scalar-relativistic r2SCAN predicts that the Be–Os pair (neutral atoms, isolated) (spin-polarized (unrestricted), lowest state found) has an expectation value of the total spin-squared operator S² at r = 1.6 Å of 2.44 and an expectation value of the total spin-squared operator S² at r = 1.8 Å of 2.72. ωB97M-V/C-PCM//B3LYP-D4 with no outer waters and a literature proton hydration energy predicts that the aqueous half-reaction [Ru(C2H7NO)(H2O)4]³⁺ + e⁻ ⇌ [Ru(C2H7NO)(H2O)4]²⁺ (ligand, in any protonation state: ethanolamine) (remark: the same calculation in ωB97M-V/SMD missed its lab check) has a standard half-cell reduction potential versus SHE of 1.52 V. RPBE//r2SCAN+rVV10 gives the reaction 1/2 Cl2(g) → Cl(surface) on Cl-covered Mo(110) at a coverage of 4.8 Cl atoms/nm², starting from the clean surface (surface unit cell of 0.84 nm²) (remark: r2SCAN+rVV10 missed its lab check) a mean reaction energy between zero coverage and this coverage of -2.52 eV and a ΔEr averaged over the coverage interval starting at 3.6 nm⁻² and ending at this coverage of -2.41 eV. r2SCAN + transition-state theory with r2SCAN vibrations gives the point defect V_Si in hexagonal tantalum disilicide [P6₂22] (remark: this method missed its lab check on diffusion in compounds) a log₁₀(Dd / cm² s⁻¹) of the defect itself at 300 °C, perpendicular to the c axis of -6.9.